r²SCAN ΔSCF on r²SCAN+rVV10 geometries run on dimerized Si(100) (2×1) with a monolayer of F, one on each dimer atom, Si atom (in C6H16NSi; bonded to 2 H and N, and to F of the surface) of reacted SiH3(NiPr2) (split into C6H16FNSi (with F from the slab, with no bond to the surface) and H (on Si)), at a coverage of 0.85/nm² (remark: not checked against measurements; other products may be lower) finished: core-level Si 2p3/2 binding-energy shift (relative to Si bonded to 3 H and N in gaseous SiH3(NiPr2)) = 0.69 eV, initial-state part of the Si 2p3/2 shift (relative to Si bonded to 3 H and N in gaseous SiH3(NiPr2)) = 1.66 eV, final-state (screening) part of the Si 2p3/2 shift (relative to Si bonded to 3 H and N in gaseous SiH3(NiPr2)) = -0.97 eV
HSE06 ΔSCF on r²SCAN+rVV10 geometries run on α-cristobalite SiO2(101) with 4.9 single silanols per nm², Si atom (in C4H13N2O3Si; bonded to H and 2 N, and to O of the surface) of the adsorbed product of the step O-SiH(NMe2)2* + O3 → O-SiH(NMe2)(NMeCH2-OOOH)* (earlier: SiH(NMe2)3 binds at O-H and loses NMe2 as HNMe2), coverage 0.61 per nm² (remark: not checked against measurements; the product may have lower forms) finished: core-level Si 2p3/2 binding-energy shift (relative to Si bonded to H and 3 N in gaseous SiH(NMe2)3) = 1.29 eV